Simulation summary

- rock-salt zirconium mononitride(110) surface, film 9.7 angstroms in thickness: r²SCAN surface energy 2.8 J m-2
- Cs6BiSbTe6 (R3m, No. 160): r²SCAN average volume per atom 49 Å3/atom